First-principles data

crystal & symmetry & system & theory & remark & result \\
\hline
VCr$_{5}$RhNi & Pmm2 & - & PET-OMat-S (machine-learned potential) & - & wavenumber of the lowest-lying optical phonon at the Brillouin zone centre (negative if imaginary) 121.1 cm⁻¹ \\
Ni2CuAl3 & P3m1 & on the lattice of Ni2AgAl3 & DFT (PBEsol) & - & bulk modulus 94 GPa \\
TiMoCo4Ag2 & P-4m2 & - & HSE06 hybrid DFT & - & calculated VBM–CBM gap 0.00 eV \\
CuPS$_{3}$ & P4$_{2}$/mnm & - & GAM & doubtful: the result may have an error that comes from the set-up or the analysis & m$_{e}$* 2.12 m0 \\
Cu$_{3}$AgHf$_{2}$S$_{4}$Se$_{2}$ & P1 & - & DFT-LDA & - & calculated smallest valence-to-conduction band gap at the same k-point 0.963 eV \\
Zr$_{3}$CoPd$_{2}$Ge$_{3}$ & Amm2 & - & r2SCAN meta-GGA & - & mass density 8.507 g/cc; average nearest-neighbor distance 2.561 Å; a-axis lattice constant 3.887 Å; unit cell dimension b 11.77 Å; c lattice constant 6.513 Å; average Zr-site bond length (first coordination sphere) 3.083 Å \\
Ge$_{6}$H$_{18}$F$_{2}$N$_{2}$Pd & C2/m & - & r²SCANh & - & calculated VBM–CBM gap 3.72 eV \\
V$_{2}$MoGe$_{2}$ & P4/mbm & (110) in-plane biaxial strain of +2%, no out-of-plane cell relaxation & SevenNet-l3i5 (machine-learned potential) & doubtful: it relaxed to a cell whose proportions differ from the given one's by over 8% & ΔE vs. the undeformed cell 14.30 meV/atom; mean in-plane stress σ$_{∥}$ (positive = tensile) 7.452 GPa \\
Hf$_{2}$Co$_{3}$Fe & R-3m & - & SevenNet-l3i5 (machine-learned potential) & - & VRH shear modulus G 49.86 GPa; E$_{VRH}$ 136.6 GPa; elastic constant C$_{11}$ 237.2 GPa; elastic constant C$_{12}$ 132.9 GPa; elastic constant C$_{13}$ 135.1 GPa; elastic constant C$_{33}$ 308.4 GPa \\
Rb2UF6 & P-62m & - & PBEsol+SOC & - & largest local magnetic moment (spin contribution) 1.559 Bohr magnetons; largest absolute orbital contribution to an atom's magnetic moment 2.911 Bohr magnetons \\
LiLa2TaO6 & P21/c & - & DFT (PBEsol) & - & volume per atom 12.7 Å3/atom \\
Cd5Hg2S6Se & R3m & - & Stillinger-Weber (force field) & - & elastic constant C$_{44}$ 31.45 GPa; VRH Poisson's ratio 0.262; longitudinal acoustic velocity (polycrystalline average) 4.304 km s⁻¹; aggregate shear-wave velocity V$_{S}$ 2.446 km s⁻¹; θ$_{D}$ from the mean sound velocity 275.6 K \\
RbY2TlSe4 & P-6m2 & +2% biaxial strain in the (11-20) plane, other dimensions held & HSE06 hybrid DFT & - & average nearest-neighbor distance 3.034 Å; minimum first-shell distance around Se 2.895 Å; maximum distance from Se to its first-shell neighbors 2.917 Å \\
MgSe & R3m & - & DFT (PBEsol) & - & m$_{e}$* 0.19 m0 \\
Fe2NiB & I-4 & +3% uniaxial strain along [100] & HSE06 hybrid DFT & - & calculated VBM–CBM gap 0.00 eV \\
FeGe$_{6}$Se$_{3}$Te$_{4}$ & R3m & - & rev-vdW-DF2 & - & average DOS within approximately ±0.4 eV of the Fermi level 0.359 states/eV per atom; spin polarisation of the electronic states near the Fermi level -44.02 %; largest local magnetic moment (spin contribution) 3.066 Bohr magnetons \\